Simulation summary

Calculations on IrNi (Cmmm) with GGA-PBEsol yield an energy of formation of 0.24 eV/atom.
With PET-OMAD-S (machine-learned potential), we obtain for Hf₂Ti₃SiCN₃ (Imm2, #44) (at 1.5 GPa) a volume of 12.5 Å³/atom.
Calculations on HfSnO₄ (Cmmm, #65) (-0.8% biaxial strain in the (010) plane) with HSE06@PBE yield a calculated band gap of 4.34 eV.
With GGA-PBEsol, we obtain for a 2D sheet of Zr₂VWSe₈ (+3.6% biaxial strain in its plane) (remark: not the ground state; doubtful) a net moment of 0.15 μB/atom.
Calculations on In3P2As (P3m1) with DFT-LDA yield a volume of 25.8 Å³/atom.
Calculations on CsCl-type TaMo (+1% biaxial strain in the (111) plane) with SevenNet-l3i5 (machine-learned potential) yield a lowest optical phonon at the zone centre (negative if imaginary) of 150.9 cm⁻¹.
With PET-OMat-S (machine-learned potential), we obtain for YbZn2Sb2 (P-3m1) (remark: doubtful: it relaxed to a cell whose proportions differ from the given one's by over 8%) a volume of 24.8 Å³/atom.
Calculations on TaNb₂AsO₁₀ (Pm, #6) with vdW-DF-C09 yield an energy of formation of -2.34 eV/atom.